First-principles data

Q: What does r²SCAN+rVV10 give for C10H22O4SeSn2 (P-1)?
A: The hole mass (at 4° from a) is 22 m_e.

Task: estimate the r²SCAN with spin–orbit coupling result for C32H36N2O4S2 (No. 2).
Answer: r2SCAN gap with the coupling 2.16 eV

Q: What does hybrid DFT (HSE06) give for Cu3O2(PO4) (No. 36)?
A: The sizes of the largest moments within atomic spheres (Cu) is 0.77 μB.

Q: What does DFT (r2SCAN) give for Li4PtCrO6 (No. 5)?
A: The magnetisation is 0.22 T.